DFT results

Crystal & Space group & Case & Functional & Mean density of states in a window of roughly ±0.4 eV centred on E$_F$ [states/eV per atom] \\
\hline
Cr$_5$V$_3$ & Im$\bar{3}$m & neutral antisite vanadium on the Cr sublattice (next to 2 Cr and 6 V), 32-atom cell & HSE12 & 0.558 \\